First-principles data

Si-O bond scission in Si(CH3)2(OH)-OSiH3 (low-k SiCOH cluster model) by aqueous F⁻ in the presence of NH4⁺, 3 extra explicit H2O, [preassociated etchant] = 1 M, associative mechanism by B3LYP-D4/C-PCM (remark: this method missed its lab check) → Gibbs free energy at 25 °C of the upper point relative to the lower point (points taken from the ωB97M-V barrier) 86.0 kJ mol⁻¹
the reaction Ru(C2H5)Cp(CO)2* → Ru(CH3CH)Cp(CO)2* + H* on Ru(10-15) precovered with 8.9 NH per nm², 1.69 nm² cell by rev-vdW-DF2 (remark: this method missed its lab check on clean surfaces' barriers) → ETS − EIS, with the adsorbed reactant as initial state 0.15 eV, ETS relative to the gas-phase reactant -1.48 eV
amorphous Ga-Zn-O with Ga:Zn = 2:1, Zn atom (neighbours O at 1.96, 2.01, 2.11, 2.15 and 2.30 Å; nearest metal Ga at 2.86 Å; 4.2 Å from the defect) at an O vacancy holding one H (charge 0; as H on metal; the missing O was bonded to 2 Ga and 1 Zn; nearest metals Ga at 1.8 Å, Ga at 1.9 Å, Zn at 3.3 Å, Ga at 3.3 Å and Ga at 3.3 Å) by HSE06 on r2SCAN geometries (remark: a learned potential made the glass; the structure isn't a minimum in HSE06; it may ionize in a larger cell; this form is never the stable one in HSE06) → local s spin magnetization inside the PAW sphere 0.003 electrons, p-orbital spin population in the atom's PAW sphere 0.001 electrons, l = 2 spin population in the atom's PAW augmentation sphere 0.000 electrons
4H-SiC [P63mc], C on Si's site next to Mg on Si's site, 4H polytype, charge 0, spin 1, on the hexagonal site of Si and the quasi-cubic site of Si, about C1 symmetry, nucleus: Si with 4 C at 1.85 to 1.88 Å, 1.85 Å from the atom with the most spin by HSE06 (remark: the ground state is unsure; the isotropic part lacks core polarization) → isotropic hyperfine constant a(²⁹Si) 28.6 MHz, A_dip(²⁹Si) (A∥ = A_iso + 2A_dip) 0.53 MHz